Computed values

Pt3NiSe8 (R-3m, no. 166), Au_Pt, 1 in 12 / r2SCAN+rVV10 / energy of substitution 1.78 eV